Calculated properties

Q: What does RPBE give for Ni diffusion in bulk hcp Ru (remark: the same calculation in r2SCAN missed its lab check)?
A: The energy barrier for migration of the pair formed by Ni on a Ru site and a Ru vacancy is 1.96 eV.